First-principles data

At the r²SCAN+rVV10 level, Sn4PtSe10 (P-3m1) (+3% uniaxial strain along [11-20], other dimensions held) shows an E_strained − E_unstrained of 7.926 meV atom⁻¹ and an applied uniaxial stress (σ > 0 for tension) of 3.261 GPa.